First-principles data

crystal	symmetry	system	method	remark	result
transition state in the aqueous oxidation of the Ge-Ge bond of GeH(SiH3)2-GeH3 (a cluster model of SiGe) by peracetic acid	-	3 further explicit waters, etchant at 1 mol/L, one-step oxidation; at this point: 2 Ge-O bonds form, Ge-Ge breaks, O-O breaks and H transfer	ωB97M-V/SMD//B3LYP-D4	probably too high, as this functional overestimates saddles with a long O-O bond	Wiberg bond index of the Ge–Ge bond to the leaving group 0.72; IAO-derived charge of the germanium center 0.02 e; IAO charge on the leaving Ge 0.38 e; Wiberg index of the developing Ge···O bond 0.22
bare Ir(111)	-	ordered monolayer of the amine C10H6F17N (R-NH2 → RNH2*, R = 1H,1H,2H,2H-perfluorodecyl), 2.62 molecules per nm², 1 per cell	rev-vdW-DF2	this kind of calculation missed its lab check; such changes were mostly too negative	coating-induced work function change -1.33 eV
amorphous InGaZnO_x (In/Ga/Zn molar ratio 4/1/1)	-	nearest metal to an H on metal at an O vacancy holding one H (charge -1; with two electrons trapped on metals)	LAK ΔSCF on r²SCAN geometries	not checked against measurements; a learned potential made the glass; most sites may ionize in a larger cell; some sites aren't minima in HSE06; most sites are probably less stable than at charge +1	1-sigma scatter of the Ga 2p core-electron binding energy shift (ΔCEBE) across 4 sites where the atom concerned is gallium 0.08 eV
amorphous In-Zn mixed oxide with a molar In-to-Zn ratio of 2:1	-	48 In atoms, defect-free, quenched sample 4	DFT (r2SCAN)	not checked against measurements; a learned potential made the glass	std dev of initial-state ΔBE(In 1s) over atomic sites 0.22 eV; most negative deviation of the initial-state indium 1s binding energy from its mean -0.70 eV; maximum initial-state In 1s binding-energy shift relative to the mean over these atoms 0.42 eV
an N vacancy near the interface of pseudomorphic Al0.5Ga0.5N on GaN(0001)	-	3.6 Å into the GaN from interface 2, the N face, (000-1), of GaN against Al0.5Ga0.5N, at a site bonded to 4 Ga, Fermi level at the VBM of GaN, against N2 molecules	DFT (r2SCAN)	one site in one model; not checked against measurements	ΔHf (q = +3) 2.01 eV; ΔHf (q = +2) 1.95 eV; ΔHf (q = +1) 1.84 eV; ΔHf (q = 0) 4.28 eV; ΔHf (q = -1) 6.88 eV
hydroxylated monoclinic ZrO2(001) surface (7.5 bridging OH/nm²)	-	C atom (in C2H3O2; bonded to 2 O and C) of reacted acetic acid (split into C2H3O2 (on Zr) and H (on O)), coverage 0.93 per nm²	PBEsol ΔSCF on r²SCAN+rVV10 geometries	not checked against measurements; other products may be lower; less sure, as electrons probably drifted into a level that the hole pulls down	ΔBE(C 1s) vs. C bonded to 2 O and C in AcOH(g) -1.83 eV
zirconium disilicide	Cmcm	fluorine interstitial (F_i), most stable site, F next to 1 Si and 1 Zr	DFT (r2SCAN)	rough, from a coarse k-mesh	trace of the relaxation volume tensor 13.9 Å³
amorphous InGaZnO_x (In/Ga/Zn molar ratio 3/2/1)	-	O atom (bonded to 2 In, 1 Ga and 1 Zn; 3.29 Å from the defect) at an O vacancy (charge 0; the missing O was bonded to 1 In, 2 Ga and 1 Zn; nearest metals In at 1.6 Å, Ga at 1.6 Å, Ga at 2.7 Å, Zn at 3.1 Å and Ga at 3.2 Å)	LAK on r²SCAN geometries	such values missed their lab check; a learned potential made the glass; the structure isn't a minimum in HSE06	electric quadrupole coupling constant C_Q of the O-17 nucleus 3.70 MHz
alpha-aluminium oxide	R-3c	platinum substitutional on aluminum (Pt_Al), charge 0, spin 1/2, about C1 symmetry, nucleus: Pt with 6 O at 2.00 to 2.19 Å, part of the defect and with the most spin	r²SCAN on HSE06 geometries	transition-metal guests' couplings missed their lab check; the orbital term is left out, and may be large; in a test radical the isotropic part was over 25% off the all-electron value	axial hyperfine parameter b for platinum-195 (defined by A∥ = a + 2b) 248 MHz
Si(111), with one H on each top Si atom	-	etch step (*Si)GeH2Cl + H2O(g) → *SiH + GeH2Cl(OH)(g) (H2O breaking the last Ge-Si back bond), 1.15 nm² cell	rev-vdW-DF2//r²SCAN+rVV10	r2SCAN+rVV10 missed its lab check on barriers; a lower path may exist	activation energy Ea with respect to the adsorbed reactant state 1.74 eV; ETS (relative to separated reactants) 1.50 eV; reverse barrier from the adsorbed products 1.38 eV
diffusion of the F interstitial or interstitialcy along the (11-22) twin boundary in WC-type TaN	-	-	RPBE	not checked against measurements	Em along [1-100] 3.18 eV; Em along [11-2-3] 0.35 eV; lowest activation energy for migration along the boundary minus that in the bulk -3.02 eV; migration barrier in the easiest direction minus the bulk's, plus the segregation energy -7.53 eV
F_O in amorphous In-Ga oxide (In:Ga = 3:1)	-	at an O site originally bonded to Ga at 1.82 Å, In at 2.23 Å, In at 2.24 Å, Fermi level at the conduction band minimum, against ½F2 and ½O2	HISS	a learned potential made the glass; not checked against measurements; one site in one model	charged-state formation energy (q = +1) -1.17 eV
rearranged form of bare β-Si3N4(0001), after adsorbing 12.0 Cl per nm²	-	removal of one surface atom as SiCl4(g), 1.50 nm² cell	rev-vdW-DF2//r²SCAN+rVV10	not checked against measurements; a rebuilt layer, which a real surface needn't reach; an upper bound	ΔE_rem (minimum over sites found, any ligands supplied by the surface) 3.32 eV
unimolecular gas-phase decomposition of FeCl(CO)3 to FeCl(CO)2 + CO	-	-	CCSD(T)//ωB97X-D3(BJ)	not checked against measurements; some of this molecule's thresholds have a large triples correction; a ground state's spin is unsure	BDE(0 K) 0.97 eV
H interstitial adjacent to the In-terminated InAs(001)/HfO2 interface	-	2.1 Å into the InAs from interface 1, the upper cation-terminated (001) face of InAs against HfO2, bonded to 1 As at charge +1, bonded to 1 In at charge -1	HISS	one site in one model; shallow levels aren't counted	charge state stable throughout the band gap of InAs 1 e
β-Ga2O3	C2/m	Se on O's site, on the O site with 3 Ga neighbours at a mean 1.91 Å, net spin 0 μB at charge +2 and 1 μB at charge +1	HISS	a lower electronic state was found; one charge is never the lowest (negative U); such values missed their lab check	E_rel (q = +2, from the q = +1 geometry) 2.77 eV; E_rel (q = +1, from the q = +2 geometry) 2.51 eV
Mo(110), with half a layer of O in threefold hollows (2×1)	-	one impact of a neutral 50 eV Ar atom, incident at 30° from the normal, on a line that passes 0.18 Å from Mo at the top and 1.82 Å from O 1.1 Å above the top, slab at 0 K, at the moment of the greatest force on the projectile	DFT (r2SCAN)	not checked against measurements; one trajectory, not a mean	P.E. w.r.t. the resting slab and a non-interacting projectile 36.22 eV
rhombohedral perovskite lanthanum aluminum oxide	-	calcium substitutional on lanthanum (Ca_La), net spin 2 μB at charge +1 and 1 μB at charge 0	HISS	this method missed its lab check	donor level (1+/0) above Ev 0.46 eV; donor level (1+/0) below Ec 5.70 eV
additional Cl atom in a-W4N	-	mean over cells, most stable site half filled in equilibrium with ideal Cl2 gas	PBEsol on rescaled r²SCAN geometries	not checked against measurements; a most stable site has a host atom moved to another place, and a lower one may have been missed; a learned potential made the glass	log₁₀(p/bar) of the gas at 25 °C 26.2; log₁₀(p/bar) of the gas at 100 °C 22.9; log₁₀(p/bar) of the gas at 400 °C 16.9
product complex of the gas-phase reaction Ta(N(CH3)2)5 + SiH3OH → Ta(N(CH3)2)4(OSiH3) + HN(CH3)2	-	singlet; second reactant: a molecular model of a lone silanol, in its smallest model; surface modeled: silica	r²SCAN-D4//ωB97X-D3(BJ)	not checked against measurements	ΔH(298 K) relative to separated reactants -132.9 kJ mol⁻¹
In2O3 (amorphous)	-	In atom (bonded to 4 O and 1 H; to 5 O without the defect; 2.04 Å from the defect) at an O vacancy holding two H (charge 0; as two H on metals; the missing O was bonded to 3 In; nearest metals In at 2.2 Å, In at 2.3 Å, In at 2.4 Å, In at 3.2 Å and In at 3.2 Å)	LAK on r²SCAN geometries	such values missed their lab check, which had only other elements; a learned potential made the glass	¹¹⁵In quadrupolar coupling constant C_Q -260 MHz
bare InP(110)	-	W atom (in F5W; bonded to 5 F, and to P of the surface) of the adsorbed product of the step WF6 → WF5* + F*, coverage 0.68 per nm²	r²SCAN+rVV10	the product may have lower forms	smallest bond length d(W–F) 1.83 angstrom; longest W–F bond 1.92 angstrom; bond length between adsorbate W and surface P 2.39 angstrom; height h above the top non-H atom of the adsorbate-free slab 1.6 angstrom
regular near-interface Si–Si bond in SiO2/Si0.75Ge0.25(001) (Si0.75Ge0.25 pseudomorphic to Si)	-	1.6 Å into the Si0.75Ge0.25 from interface 1, total charge 0, reaction: Si-Si + H2S → Si-SH + H-Si	DFT (r2SCAN)	one path at one site in one model; an end point may not be fully relaxed; more than one step, with one saddle converged; the reactants have a lower arrangement; the products have a lower arrangement; only H's modes are counted, with one too many at the saddle; not checked against measurements	vibrational zero-point term in the forward activation barrier for ¹H -0.033 eV; zero-point energy correction to the forward activation energy, with deuterium -0.024 eV; ZPE correction to the reverse activation energy (H) -0.016 eV; zero-point energy correction to the reverse barrier for deuterium -0.011 eV; ΔE_ZPE (reaction, H) -0.017 eV; zero-point energy contribution to ΔE of reaction, with deuterium -0.012 eV
rutile TiO2	P42/mnm	Ir on Ti's site, charge 0, spin 1/2, about C2h symmetry, nucleus: O with 2 Ti at 1.95 to 1.97 Å and 1 Ir at 1.98 Å, 1.98 Å from the atom with the most spin, mean of 2 alike	r²SCAN on HSE06 geometries	-	eQV_zz/h at the ¹⁷O nucleus -4.52 MHz; Voronoi spin population of the atom 0.071 electrons
diamond (carbon)	-	defect pair of beryllium on a lattice site and sulfur on a lattice site (Be_C–S_C), charge 0, atom: S with 3 C at 1.70 to 1.71 Å and 1 Be at 1.76 Å, part of the defect	PBEsol ΔSCF on r²SCAN geometries	such values missed their lab check, which had only other elements; one k-point can split like atoms by about 0.3 eV	S 2p core-level shift with respect to S_C in the +2 charge state -3.60 eV
an As vacancy near the interface of pseudomorphic In0.5Ga0.5As on InP(001)	-	3.7 Å into the In0.5Ga0.5As from interface 1, at a site bonded to 2 Ga + 2 In	hybrid DFT (HSE06)	one site in one model; this method missed its lab check	isotropic 115In hyperfine splitting constant of the atom bearing the most spin density, in the +2 charge state 522.7 MHz
Al	Fm-3m	S trapped at a vacancy, S next to 9 Al	r²SCAN+rVV10 on rescaled r²SCAN geometries	not checked against measurements	interstitial S–vacancy binding energy without zero-point correction (positive = attractive) 2.14 eV; Eb(S–vacancy) for interstitial S (positive = bound, incl. r²SCAN ZPE) 2.18 eV
amorphous InGaZnO_x (In/Ga/Zn molar ratio 2/1/3)	-	O atom (bonded to 2 In and 2 Zn; 2.67 Å from the defect) at interstitial H (charge -1; as a hydroxyl; nearest metals Zn at 2.5 Å, In at 2.5 Å, Zn at 2.5 Å, Zn at 2.6 Å and In at 2.7 Å)	HSE06 on r²SCAN geometries	such values missed their lab check; a learned potential made the glass; it may ionize in a larger cell; metals trap two of the electrons, and in HSE06 such forms are almost never as stable as charge +1	electric quadrupole coupling constant C_Q of the O-17 nucleus -2.64 MHz
reaction SiO* → O* + Si* on Si-terminated tetragonal MoSi2(112) precovered with 14.5 O per nm²	-	1.24 nm² cell	optB88-vdW//rev-vdW-DF2	not checked against measurements; the surface itself rearranges; the layer rearranges into a higher form than its reference, and a lower one may exist; the layer has a lower arrangement that the search missed; may include a further rebuilding of the surface	energy change of the surface reaction, each species adsorbed on its own 0.27 eV
amorphous phase of GeSe2	-	reaction Se-Se + HCl → Se-Cl + H-Se of one molecule with one Se-Se bond, at one 2.44 Å bond picked as typical, with the attacked Se bonded to 1 Ge and 1 Se, and the leaving Se to 1 Ge and 1 Se at an angle of 93° to the bond, in the product	r²SCAN+rVV10	a learned potential made the glass	Bader charge on the attacked Se atom 0.00 e; partial charge (Bader) on the leaving Se -0.16 e; Bader charge q of the Cl from the incoming molecule -0.41 e; q_Bader(transferred H) -0.04 e
amorphous Ga-Zn mixed oxide with a molar Ga-to-Zn ratio of 2:1	-	O atom (bonded to 2 Ga and 1 Zn; 3.60 Å from the defect) at an O vacancy (charge +2; the missing O was bonded to 3 Ga; nearest metals Ga at 2.5 Å, Ga at 3.3 Å, Zn at 3.3 Å, Zn at 3.4 Å and Ga at 3.5 Å)	DFT (r2SCAN)	such values missed their lab check; a learned potential made the glass; includes a lasting rearrangement of the glass	electric quadrupole coupling constant C_Q of the O-17 nucleus 4.46 MHz; η (EFG) 0.22
bond scission in SiHCl3* yielding SiHCl2* + Cl* on Si-terminated Mo3Si(110) after adsorption of an additional 8.9 Si atoms nm⁻²	-	1.35 nm² cell	harmonic transition-state theory on optB88-vdW//rev-vdW-DF2	the same calculation in rev-vdW-DF2 missed its lab check on clean surfaces' barriers	200 °C forward rate constant, log10(k/s⁻¹) 4.2; 300 °C forward rate constant, log10(k/s⁻¹) 5.6; 400 °C forward rate constant, log10(k/s⁻¹) 6.5; lg(k_rev/s⁻¹) at 300 °C, site-normalised, unit coverages -1.1; log₁₀ of the surface reaction probability per collision from the gas phase at 300 °C -5.5